DFT results

| Crystal | Case | Method | Remark | Surface stress along the cell's 6.40 Å edge (positive if tensile) [N/m] | Surface stress perpendicular to the cell's 6.40 Å edge (positive if tensile) [N/m] | Magnitude of the shear surface stress along the cell's 6.40 Å edge [N/m] |
|---|---|---|---|---|---|---|
| free-standing rutile (P42/mnm) SnO2(100) slab with 6 cation layers | 2×1 cell, 2 × (O → 2 F) on each face, 30 Å² cell | r2SCAN+rVV10 | not checked against measurements | -1.21 | 0.07 | 0.00 |